Simulation summary

In-Zn-O in the amorphous phase (In:Zn at. ratio 1:2), Zn atom (bonded to 4 O; 2.52 Å from the defect) at interstitial H (charge -1; as a hydroxyl; nearest metals Zn at 2.5 Å, Zn at 2.5 Å, Zn at 2.7 Å, In at 2.9 Å and Zn at 3.1 Å); HSE06 on r2SCAN geometries (remark: such values missed their lab check; a learned potential made the glass; it may ionize in a larger cell; metals trap two of the electrons, and in HSE06 such forms are almost never as stable as charge +1; includes a lasting rearrangement of the glass); quadrupole coupling C_Q of ⁶⁷Zn: 13.3 MHz
bare TiC(100) surface, MoCl5 adsorbed, A = 1.21 nm² per cell; transition-state theory on optB88-vdW//r2SCAN+rVV10 (remark: not checked against measurements); Arrhenius activation energy of molecular desorption (250 °C): 4.03 eV; log10 of the rate constant of molecular desorption in s⁻¹ (150 °C): -28.6; log10 of the rate constant of molecular desorption in s⁻¹ (250 °C): -19.4; log10 of the rate constant of molecular desorption in s⁻¹ (350 °C): -13.2; log10 of the rate constant of molecular desorption in s⁻¹ (450 °C): -8.7
4H-silicon carbide, phosphorus on the silicon site adjacent to an interstitial hydrogen atom (P_Si–H_i), hexagonal Si site, spin moment 1 μB in charge state +1 and 0 μB in charge state 0, metastable in charge state +1; HISS (remark: one charge is never the lowest (negative U); such values missed their lab check); emission width at 0 K (electron capture at charge +1): 0.52 eV
alpha-quartz silica [P3221, trigonal], carbon on the silicon site (C_Si), charge +1, spin 1/2, about C1 symmetry, nucleus: Si with 4 O at 1.61 to 1.62 Å, 3.49 Å from the atom with the most spin; PBEsol on HSE06 geometries (remark: the isotropic part lacks core polarization); isotropic ²⁹Si hyperfine coupling a: 2.94 MHz; axial ²⁹Si hyperfine coupling b (A∥ = a + 2b): -0.59 MHz
dissociation of adsorbed CH2C(O)CHC(CH2)O into adsorbed CH2C(O)CHC(CH)O and H on Mo(111); optB88-vdW//rev-vdW-DF2 (remark: the same calculation in rev-vdW-DF2 missed its lab check); activation barrier from the adsorbed reactant: 1.01 eV
gas-phase dissociation NEt⁻ → H2CN⁻ + CH3, parent molecule: ethylnitrene; ωB97M-V//ωB97X-D3(BJ) (remark: not checked against measurements); dissociation energy at 0 K: 0.69 eV
amorphous InGaZnO4 quenched at 3 K/ps, O atom (bonded to 1 Ga and 2 Zn; to 2 In and 2 Zn without the defect; 1.72 Å from the defect) at an O vacancy (charge +2; the missing O was bonded to 2 Ga and 1 Zn; nearest metals Ga at 1.9 Å, Zn at 1.9 Å, Ga at 2.0 Å, Zn at 3.2 Å and Zn at 3.3 Å); DFT-r2SCAN (remark: such values missed their lab check; a learned potential made the glass); quadrupole coupling C_Q of ¹⁷O: 4.96 MHz; field-gradient asymmetry η: 0.17
HfO2:Ti (Pca2₁, Ti on 12.5% of cation sites), (111) thin film under +2% epitaxial strain, equal biaxial, one Hf28Ti4O64 SQS supercell, single-domain, Cartesian 1 along the longest lattice vector of the polar cell, 3 along +P with fluorite as the zero of polarization; DFT-PBEsol (remark: not checked against measurements); elastic constant C44: 77 GPa; elastic constant C55: 27 GPa; elastic constant C66: 97 GPa
trimolybdenum silicide [Pm-3n, cubic], anti-site disordering, chemical long-range order 0.50 on a scale from 0 for random to 1 for ordered, stationary atoms, mean over directions; r2SCAN + Kubo-Greenwood on PBEsol geometries (remark: not checked against measurements); residual resistivity: 103 μΩ cm
greenockite (cadmium sulphide), tin on the sulfur site (Sn_S); DFT-HSE06 (remark: this charge state isn't settled); distance from the Sn atom to its nearest neighbour, Cd (charge 0): 2.72 Å; displacement of the Sn atom from the lattice site (charge 0): 0.05 Å; distance from the Sn atom to its nearest neighbour, Cd (charge -1): 2.66 Å; displacement of the Sn atom from the lattice site (charge -1): 0.07 Å
GeHFCl + H⁻ channel of DEA to gaseous GeH2FCl; PBE0-D3(BJ)//ωB97X-D3(BJ) (remark: not checked against measurements); thermochemical threshold energy at 0 K: 2.74 eV
HfO2 glass, reaction Hf-O + CH3OH → Hf-OCH3 + H-O of one molecule with one Hf-O bond, at one 2.17 Å bond picked as typical, with the attacked Hf bonded to 7 O, and the leaving O to 4 Hf at angles of 101°, 106° and 130° to the bond, at the transition state; r2SCAN+rVV10 (remark: a learned potential made the glass; the attacked bond doesn't fully break; a higher saddle may lie on the way); imaginary wavenumber with the rest of the glass held still: 303 cm-1; distance from the attacked Hf to the leaving O: 2.40 Å; distance from the attacked Hf to the molecule's O: 2.10 Å; distance from the molecule's O to the transferred H: 1.21 Å; distance from the leaving O to the transferred H: 1.20 Å
adsorbed silicon atom on the Nb/Si-terminated (11-20) facet of NbSi2 in the C40 structure, lowest-energy termination, no surface reconstruction; RPBE (remark: not checked against measurements; this ideal face wouldn't be stable in equilibrium); effective formation energy (against the bulk, stoichiometric crystal at 300 °C): -0.35 eV
In2O3 (bixbyite), (111) surface, no adsorbates, ligand transfer O* + Htfac → O-H* + tfac* (tfac = trifluoroacetylacetonate), which hands tfac to a top In atom (originally bonded to 5 O), surface area of 1.78 nm² per cell; r2SCAN+rVV10 (remark: not checked against measurements; no saddle was found; the barrier from the intact adsorbed state is unknown); activation barrier (from the start of the path): 0.00 eV
post-reaction complex for the gas-phase ligand metathesis TaF5 + Al(CH3)3 → Ta(CH3)F4 + Al(CH3)2F, singlet state; ωB97X-D3(BJ); Ta-F distance (bond that the reaction breaks): 2.09 Å; Ta-F Mayer bond order (bond that the reaction breaks): 0.48; Al-C distance (bond that the reaction breaks): 3.50 Å; Al-C Mayer bond order (bond that the reaction breaks): 0.00; Ta-C distance (bond that the reaction forms): 2.16 Å; Ta-C Mayer bond order (bond that the reaction forms): 1.12
InP [F-43m], in uniaxial strain normal to (111), lateral lattice held; DFT-PBEsol; true tensile stress (at 16.1% tensile strain): 11.9 GPa; true tensile stress (at 18% tensile strain): 11.8 GPa; true tensile stress (at 21% tensile strain): 10.5 GPa